DFT results

YScS (P4/nmm, #129) by DFT (PBEsol) -> N(E) within ~0.2 eV of EF 0.701 states/eV per atom, G_Hill 58.10 GPa, Hill-averaged Young's modulus 142.6 GPa, elastic tensor component C11 148.4 GPa, elastic tensor component C12 75.47 GPa, elastic tensor component C13 43.22 GPa
LaSc3As4 (Cmmm) by hybrid DFT (HSE06) -> calculated band-gap energy 0.00 eV
EuCu4Sn2 (I4/mcm) by DFT (r2SCAN) -> N(E) within ~0.4 eV of EF 0.940 states/eV per atom, degree of spin polarisation around EF 70.71 %, maximum local spin moment 6.912 Bohr magnetons
Cd2Sn3O8 (C2/m, #12) by DFT (PBEsol) (remark: doubtful) -> static k value 10.6
Y2V2O7 (Fd-3m, #227), +0.75% biaxial strain in the (111) plane by DFT (PBEsol) -> net magnetic moment μ 0.18 μB per atom
ordered SnS0.2Te0.8 (Imm2, #44), -1.5% biaxial strain in the (100) plane by N12 -> total energy per atom referenced to zero strain 3.326 meV/atom, mean in-plane stress σ∥ (positive = tensile) -1.106 GPa
Cs5AgAs2 (R-3m, #166) by LMBJ -> hole conductivity effective mass (directional harmonic mean) 0.937 mₑ
Mg3Ni2In2 (R-3m, #166) by DFT (LDA) (remark: doubtful: it includes the strain energy of another functional's geometry) -> formation energy -0.20 eV per atom
Sn3Si2GeN8 (Cm, #8), at 2.5 GPa by MVS -> hole conductivity effective mass (directional harmonic mean) 0.718 mₑ
Ca2IrPtO6 (P-3m1) by MACE-MPA-0 (machine-learned potential) -> formation energy -1.51 eV per atom
CrRePt6 (P4/mmm) by rMS-RPBEl -> V/N 14.8 A^3/atom
HfTi2C2 (P3m1), at 2.5 GPa by PET-OMat-S (machine-learned potential) -> V/N 13.2 A^3/atom